Simulation summary

According to DFT-r2SCAN, an In atom (bonded to 5 O; 3.89 Å from the defect) at an O vacancy holding two H (charge +2; as one H on metal and a hydroxyl; the missing O was bonded to 1 Ga and 3 Zn; nearest metals Zn at 1.8 Å, Zn at 1.9 Å, Zn at 2.7 Å, Ga at 3.1 Å and In at 3.4 Å) in amorphous InGaZnO4 (remark: such values missed their lab check, which had only other elements; a learned potential made the glass) has a ¹¹⁵In C_Q of 250 MHz and a quadrupolar asymmetry of 0.30.
According to DFT-r2SCAN, an In atom (bonded to 6 O; 3.51 Å from the defect) at interstitial H (charge -1; as a hydroxyl; nearest metals Zn at 2.4 Å, Zn at 2.5 Å, In at 2.6 Å, In at 2.6 Å and In at 3.1 Å) in non-crystalline In–Ga–Zn oxide with [In]:[Ga]:[Zn] = 5:1:6 (remark: such values missed their lab check, which had only other elements; a learned potential made the glass; it may ionize in a larger cell; metals trap two of the electrons, and in HSE06 such forms are almost never as stable as charge +1; includes a lasting rearrangement of the glass) has a ¹¹⁵In C_Q of 163 MHz and a quadrupolar asymmetry of 0.52.
According to HSE06 on r2SCAN geometries, an In atom (bonded to 6 O at 2.06 to 2.28 Å) in non-crystalline In–Ga–Zn oxide with [In]:[Ga]:[Zn] = 3:2:1 (pristine structure from quench run 1) (remark: such values missed their lab check, which had only other elements; a learned potential made the glass) has a ¹¹⁵In C_Q of 206 MHz.
At the DFT-r2SCAN level, an In atom (bonded to 5 O at 2.07 to 2.38 Å) in am-In2O3 (pristine structure from quench run 4) (remark: such values missed their lab check, which had only other elements; a learned potential made the glass) shows a ¹¹⁵In C_Q of 269 MHz and a quadrupolar asymmetry of 0.57.
At the DFT-r2SCAN level, an In atom (bonded to 5 O; 3.93 Å from the defect) at an O vacancy (charge +2; the missing O was bonded to 3 In; nearest metals In at 2.2 Å, In at 2.2 Å, In at 2.7 Å, In at 3.4 Å and In at 3.6 Å) in amorphous In-Ga-Zn oxide (In:Ga:Zn = 3:1:1) (remark: such values missed their lab check, which had only other elements; a learned potential made the glass; includes a lasting rearrangement of the glass) shows a ¹¹⁵In C_Q of 284 MHz and a quadrupolar asymmetry of 0.55.
According to DFT-r2SCAN, an In atom (bonded to 6 O at 2.06 to 2.47 Å) in non-crystalline In–Ga–Zn oxide with [In]:[Ga]:[Zn] = 4:1:1 (pristine structure from quench run 4) (remark: such values missed their lab check, which had only other elements; a learned potential made the glass) has a ¹¹⁵In C_Q of 208 MHz and a quadrupolar asymmetry of 0.17.
At the HSE06 on r2SCAN geometries level, an In atom (bonded to 5 O at 2.04 to 2.22 Å) in indium gallium oxide (amorphous, 3 In per 1 Ga) (pristine structure from quench run 1) (remark: such values missed their lab check, which had only other elements; a learned potential made the glass) shows a ¹¹⁵In C_Q of -214 MHz.
According to DFT-r2SCAN, an In atom (bonded to 5 O; to 6 O without the defect; 3.94 Å from the defect) at an O vacancy holding one H (charge -1; as H on metal; the missing O was bonded to 1 In, 2 Ga and 1 Zn; nearest metals Zn at 1.8 Å, In at 2.2 Å, Ga at 2.4 Å, Ga at 3.1 Å and Zn at 3.4 Å) in non-crystalline In–Ga–Zn oxide with [In]:[Ga]:[Zn] = 1:2:1 (remark: such values missed their lab check, which had only other elements; a learned potential made the glass; it may ionize in a larger cell; metals trap two of the electrons, and in HSE06 such forms are almost never as stable as charge +1; the sign means little, as η is near 1) has a ¹¹⁵In C_Q of -239 MHz and a quadrupolar asymmetry of 0.99.
According to HSE06 on r2SCAN geometries, an In atom (bonded to 5 O and 1 H; to 6 O without the defect; 2.09 Å from the defect) at an O vacancy holding two H (charge +2; as one H on metal and a hydroxyl; the missing O was bonded to 3 In and 1 Zn; nearest metals In at 2.0 Å, Zn at 2.1 Å, In at 2.3 Å, In at 2.7 Å and Ga at 3.1 Å) in non-crystalline In–Ga–Zn oxide with [In]:[Ga]:[Zn] = 4:2:3 (remark: such values missed their lab check, which had only other elements; a learned potential made the glass; the sign means little, as η is near 1) has a ¹¹⁵In C_Q of -112 MHz.
At the DFT-r2SCAN level, an In atom (bonded to 4 O at 2.04 to 2.17 Å) in non-crystalline In–Ga–Zn oxide with [In]:[Ga]:[Zn] = 10:1:1 (pristine structure from quench run 2) (remark: such values missed their lab check, which had only other elements; a learned potential made the glass) shows a ¹¹⁵In C_Q of 259 MHz and a quadrupolar asymmetry of 0.65.
At the HSE06 on r2SCAN geometries level, an In atom (bonded to 5 O; to 6 O without the defect; 2.47 Å from the defect) at an O vacancy holding one H (charge -1; as H on metal; the missing O was bonded to 3 In and 1 Ga; nearest metals Ga at 1.6 Å, In at 2.2 Å, In at 2.4 Å, In at 2.5 Å and Ga at 3.4 Å) in non-crystalline In–Ga–Zn oxide with [In]:[Ga]:[Zn] = 2:1:2 (remark: such values missed their lab check, which had only other elements; a learned potential made the glass; it may ionize in a larger cell; metals trap two of the electrons, and in HSE06 such forms are almost never as stable as charge +1; includes a lasting rearrangement of the glass; the sign means little, as η is near 1) shows a ¹¹⁵In C_Q of 181 MHz.
According to LAK on r2SCAN geometries, an In atom (bonded to 5 O and 1 H; to 6 O without the defect; 1.98 Å from the defect) at an O vacancy holding one H (charge -1; as H on metal; the missing O was bonded to 2 In and 2 Zn; nearest metals Zn at 1.5 Å, In at 2.1 Å, In at 2.2 Å, Zn at 2.4 Å and In at 3.4 Å) in amorphous In-Ga-Zn oxide (In:Ga:Zn = 2:1:1) (remark: such values missed their lab check, which had only other elements; a learned potential made the glass; it may ionize in a larger cell; metals trap two of the electrons, and in HSE06 such forms are almost never as stable as charge +1) has a ¹¹⁵In C_Q of -125 MHz.
At the DFT-r2SCAN level, an In atom (bonded to 6 O; 2.91 Å from the defect) at interstitial H (charge -1; as a hydroxyl; nearest metals Zn at 2.5 Å, Zn at 2.5 Å, Zn at 2.7 Å, In at 2.9 Å and Zn at 3.1 Å) in amorphous In-Zn oxide (In:Zn = 1:2) (remark: such values missed their lab check, which had only other elements; a learned potential made the glass; it may ionize in a larger cell; metals trap two of the electrons, and in HSE06 such forms are almost never as stable as charge +1; includes a lasting rearrangement of the glass) shows a ¹¹⁵In C_Q of 249 MHz and a quadrupolar asymmetry of 0.83.